r²SCAN gives CsTe3I (space group P-1) a formation energy of -0.7 eV per atom.
r²SCAN+U gives CoTiO4 (space group I41md) a lead of the best altermagnetic order over the best other of -10.1 meV per magnetic atom.
r²SCAN gives Sr2La2O5 (space group R-3m) a volume of 17 Å³ per atom.
r²SCAN gives LaTi4Pd2 (space group P4/nmm) a formation energy of -0.4 eV per atom.
r²SCAN+rVV10 predicts that Al2Sn3N4 (space group P3m1) (remark: the magnetic order is undecided) has a magnetic moment of 0.0 μB per atom.
r²SCAN+DMFT at 600 K with a fixed double counting gives oP10-FeB4 a magnetic ions' share of the states at the poorer edge of the gap by DMFT, taken as 0 if there is no gap or a wide band sets it of 0.00 %.
r²SCAN predicts that MgNb (space group P4/nmm) has a volume of 20 Å³ per atom.
PBEsol predicts that V5Mn4C2 (space group I4/mmm) (remark: the magnetic order is undecided) has a largest atomic moment of 0.40 μB, a magnetisation of 0.07 T and a size of the spin polarisation at Fermi level of 40 %.
r²SCAN+U gives Fe2O3 (space group Imma) a formation energy of -1.6 eV per atom. Experimentally, Fe2O3 (haematite, R-3c) has a formation enthalpy of -824.2 kJ/mol (298.15 K).
r²SCAN predicts that La4Fe3ZnSi4 (space group P-42m) has a volume of 21 Å³ per atom.
r²SCAN predicts that LiPt2Al (space group P4/mmm) has a magnetic moment of 0.0 μB per atom.
r²SCAN+U gives NaCu2O2 (space group C2/m) a formation energy of -1.1 eV per atom.